Simulation summary

Calculations on the reaction [C6H5O3P]H* + Ru(EtCp)2 → [C6H5O3P]Ru(EtCp)* + EtCpH (Ru(EtCp)2 = bis(ethylcyclopentadienyl)ruthenium) at a full inhibitor layer of phenylphosphonic acid (bound by PhPO3H2 → PC6H6O3* + ½ H2; 4.5 per nm²) on clean TiN(100) surface (in-plane cell area 1.78 nm², pressure of the gas 10 Pa) with transition-state theory on r²SCAN+rVV10 (remark: not checked against measurements; from a constrained structure, not a true saddle; its electronic state is in doubt; the final products' energy is unknown; with estimated vibrations) yield a log10(net TOF / s⁻¹) at 150 °C, without competing reactions of -76.2, a log10(net TOF / s⁻¹) at 250 °C, without competing reactions of -61.8 and a log10(net TOF / s⁻¹) at 350 °C, without competing reactions of -52.0. Calculations on HfCl4 adsorbed on a full inhibitor layer of methanethiol (bound by MeSH + OH* → CH3S* + H2O; 3.3 per nm²) on a-HfO2 (6.7 OH/nm²) (in-plane cell area 1.19 nm², pressure of the gas 10 Pa) with transition-state theory on HSE06-D3(BJ)//r²SCAN+rVV10 (remark: not checked against measurements; one patch of a glass that a learned potential made; with estimated vibrations) yield a common logarithm of the fraction of sites occupied by the intact molecule at equilibrium at 250 °C, disregarding reactions of 0.0.